Simulation summary

r²SCAN run on B2 LaMg finished: C44 = 36.77 GPa, Poisson's ratio (Voigt–Reuss–Hill average) = 0.247, aggregate compressional wave velocity V_P = 3.802 km/s, polycrystalline transverse sound velocity = 2.204 km/s, Θ_D (elastic) = 230.9 K
PET-MAD-S 1.6 (machine-learned potential) run on Al2LiLu3 in P4/mmm finished: C44 = 44.23 GPa, Poisson's ratio (Voigt–Reuss–Hill average) = 0.257, aggregate compressional wave velocity V_P = 3.624 km/s, polycrystalline transverse sound velocity = 2.073 km/s, Θ_D (elastic) = 244.3 K
MACE-MPA-0 (machine-learned potential) run on HfZr3W4N4 in I4mm finished: C44 = 107.4 GPa, Poisson's ratio (Voigt–Reuss–Hill average) = 0.314, aggregate compressional wave velocity V_P = 6.099 km/s, polycrystalline transverse sound velocity = 3.175 km/s, Θ_D (elastic) = 443.9 K
PET-OMAD-S (machine-learned potential) run on Al2SnTe in I-42d finished: C44 = 27.49 GPa, Poisson's ratio (Voigt–Reuss–Hill average) = 0.291, aggregate compressional wave velocity V_P = 4.150 km/s, polycrystalline transverse sound velocity = 2.252 km/s, Θ_D (elastic) = 241.0 K
PET-MAD-S 1.6 (machine-learned potential) run on GeMgV in P4/nmm finished: C44 = 64.65 GPa, Poisson's ratio (Voigt–Reuss–Hill average) = 0.281, aggregate compressional wave velocity V_P = 5.637 km/s, polycrystalline transverse sound velocity = 3.108 km/s, Θ_D (elastic) = 402.4 K
DFT-LDA run on MgCo2In in Fm-3m finished: C44 = 111.7 GPa, Poisson's ratio (Voigt–Reuss–Hill average) = 0.270, aggregate compressional wave velocity V_P = 5.673 km/s, polycrystalline transverse sound velocity = 3.186 km/s, Θ_D (elastic) = 445.2 K
MACE-MPA-0 (machine-learned potential) run on Cd2InBiO6 in R3 finished: C44 = 48.10 GPa, Poisson's ratio (Voigt–Reuss–Hill average) = 0.334, aggregate compressional wave velocity V_P = 5.011 km/s, polycrystalline transverse sound velocity = 2.501 km/s, Θ_D (elastic) = 347.9 K
SevenNet-l3i5 (machine-learned potential) run on Ba4SbTe2Br in I4/mmm finished: C44 = 4.15 GPa, Poisson's ratio (Voigt–Reuss–Hill average) = 0.338, aggregate compressional wave velocity V_P = 2.642 km/s, polycrystalline transverse sound velocity = 1.306 km/s, Θ_D (elastic) = 124.3 K
GGA-PBEsol run on Ir3Mg2Sb in P-3m1 finished: C44 = 50.42 GPa, direction-averaged Drude plasma frequency = 3.280 eV, ħω_p,ab = 3.076 eV, Drude plasma energy ħω_p along the c axis = 3.653 eV, directionally averaged resistivity–mean free path product = 25.49 10⁻¹⁶ Ω m², in-plane ρ_0 × λ (⊥ c) = 27.41 10⁻¹⁶ Ω m²
PET-MAD-S 1.6 (machine-learned potential) run on Cu2STe in I-42d finished: C44 = 12.82 GPa, Poisson's ratio (Voigt–Reuss–Hill average) = 0.443
PET-OMAD-S (machine-learned potential) run on Au2MgScSi2 in P-6m2 finished: C44 = 44.54 GPa, Poisson's ratio (Voigt–Reuss–Hill average) = 0.284, aggregate compressional wave velocity V_P = 4.558 km/s, polycrystalline transverse sound velocity = 2.504 km/s, Θ_D (elastic) = 322.6 K
SevenNet-l3i5 (machine-learned potential) run on Sr3Ga3Ge2SbO14 in P321 finished: C44 = 44.75 GPa, Poisson's ratio (Voigt–Reuss–Hill average) = 0.310, aggregate compressional wave velocity V_P = 5.458 km/s, polycrystalline transverse sound velocity = 2.864 km/s, Θ_D (elastic) = 395.0 K
GGA-PBEsol run on As2SeTh2 in P-3m1 finished: C44 = 41.02 GPa, Poisson's ratio (Voigt–Reuss–Hill average) = 0.399, aggregate compressional wave velocity V_P = 3.598 km/s, polycrystalline transverse sound velocity = 1.475 km/s, Θ_D (elastic) = 166.5 K
optB88-vdW run on AuBr4K2 in P4/mmm finished: C44 = 7.23 GPa, Poisson's ratio (Voigt–Reuss–Hill average) = 0.273, aggregate compressional wave velocity V_P = 2.478 km/s, polycrystalline transverse sound velocity = 1.385 km/s, Θ_D (elastic) = 142.6 K
MACE-MPA-0 (machine-learned potential) run on dolomite-type C2MgO6Sr finished: C44 = 27.42 GPa, Poisson's ratio (Voigt–Reuss–Hill average) = 0.309, aggregate compressional wave velocity V_P = 6.160 km/s, polycrystalline transverse sound velocity = 3.236 km/s, Θ_D (elastic) = 471.9 K
GFN1-xTB (tight binding) run on Al2As3Ga in R3 finished: C44 = 23.53 GPa, Poisson's ratio (Voigt–Reuss–Hill average) = 0.301, empirical Vickers hardness estimate = 4.392 GPa, aggregate compressional wave velocity V_P = 4.870 km/s, polycrystalline transverse sound velocity = 2.600 km/s, Θ_D (elastic) = 306.7 K